According to HSEsol, a defect pair of indium-site tin and zinc-site lithium in monoclinic ZnGaInO4 (space group P2/m) (with its cations ordered, in its lowest form at each charge) (remark: the pair may not be bound; not checked against measurements) has a relaxation volume (charge +1, Fermi level at the valence band top) of -1.0 Å³ and a relaxation volume (charge +1, Fermi level at the conduction band bottom) of 2.7 Å³. At the HSE06 ΔSCF on r2SCAN+rVV10 geometries level, a C atom (in C5H10O2; bonded to 4 C) of reacted tBuCOOH (turned into C6H13O2 (with CH3 from the slab, on Si)) on α-cristobalite SiO2 (101) with a trimethylsiloxy grafting density of 2.4 nm⁻² and a surface OH density of 2.4 nm⁻² (coverage 0.61 per nm²) (remark: its lab check passed, but had no case like this; one of several forms of this termination; other products may be lower) shows a core-level C 1s binding energy (from the vacuum level of the adsorbate-free surface, calibrated to one measured line) of 290.27 eV.